Computed values

## thermal atomic layer deposition of molybdenum on Mo(111) from Mo(η3-allyl)Cp(CO)2 with HCOOH as the co-reactant, doses: 10 Pa for 2 s then 100 Pa for 10 s, with 5 s purges
a mean-field microkinetic model on r²SCAN+rVV10//rev-vdW-DF2 (worse than guessing on published processes) results
remark: this model missed its lab check; the precursor already loosens a ligand as it lands; the model has no sink for the precursor's carbon, so any that stays limits growth; saturation is unsure, as dense layers rebuild the surface; no growth of Mo, with solid MoO2 favoured; that may be false, as this functional puts deposition too far uphill; the cycles swing, perhaps falsely, and their mean is taken
net number of Mo atoms deposited per unit area per cycle at 200 °C: 0.050 atoms/nm²

## thermal atomic layer deposition of Mo2N from MoCl5 followed by (CH3)2NNH2 on the Mo/N-terminated (001) surface of β-Mo2N, doses: 10 Pa for 2 s then 100 Pa for 10 s, with 5 s purges
a mean-field microkinetic model on optB88-vdW//rev-vdW-DF2 (worse than guessing on published processes) results
remark: this model missed its lab check; the model lacks some of a nitride's states, so a lack of growth may be false; no growth of Mo2N; that may be false, as this functional puts deposition too far uphill
net number of Mo atoms deposited per unit area per cycle at 400 °C: 0.00 atoms/nm²
net number of N atoms deposited per unit area per cycle at 400 °C: 0.00 atoms/nm²